Simulation summary

When a dilute Y impurity in orthorhombic Ti3SiN (space group No. 63) is calculated with DFT-LDA, the solution energy of Y on the Ti site is 0.99 eV, the enthalpy of solution of Y substituting for Ti at the solubility limit is 1.57 eV and the ΔV per Y-for-Ti substitution is 10.4 Å³.